Calculated properties

Hf-terminated SrHfO3(101) (orthorhombic perovskite structure)/Zr(0001) interface by r2SCAN+rVV10 → spacing 1.31 Å
TiSi2(001) (C49 structure)/Rh(111) interface by r2SCAN+rVV10 → spacing 1.81 Å
CaTiO3(100) (orthorhombic perovskite structure)/Co(0001) interface by r2SCAN+rVV10 → spacing 1.46 Å
Li2SiO3(100) (lithium metasilicate structure)/In(101) interface by r2SCAN+rVV10 → spacing 2.63 Å